Computed values

Crystal, System, Theory, Remark, Hafnium 4f7/2 core-electron binding energy shift (ΔCEBE) from the same level in the substrate [eV], Initial-state term of ΔE_B(Hf 4f7/2) relative to the substrate line [eV], Relaxation contribution to the Hf 4f7/2 chemical shift with respect to the substrate peak [eV]
"fluorinated monoclinic HfO2(001), with 7.6 bridging F per nm²", "surface Hf atom (bonded to 4 O and 2 F, and to F of the adsorbate; 1.0 Å below the adsorbate-free surface's top heavy atom) beside intact adsorbed ClF3, coverage 0.95 per nm²", r²SCAN ΔSCF on r²SCAN+rVV10 geometries, "its lab check passed, but had no case like this; one of several forms of this termination; the surface is metastable, as it has a lower form; at best metastable, as a reacted form is lower; less sure for a transition metal in a compound", 0.22, -0.09, 0.31